First-principles data

[GGA-PBEsol] Ru substituting for Mo at the (211) twin boundary in C11b MoSi₂, one solute atom per 0.85 nm² (remark: not checked against measurements): lowest segregation energy, referenced to a substitutional site in bulk MoSi₂ (negative values favour segregation) = -0.54 eV
[GGA-PBEsol] Al on the Mo site at the coincidence interface between tetragonal MoSi₂(110) and N-terminated TiN(111), one solute atom per 0.71 nm², matched at 4:9 surface cells, rotated by 0.1°, TiN strained by 0.9% and 0.6% (remark: not checked against measurements; an idealized interface, with no sites tried inside the TiN; the solute relaxes over 1 Å off that site): lowest segregation energy, referenced to a substitutional site in bulk MoSi₂ (negative values favour segregation) = -3.96 eV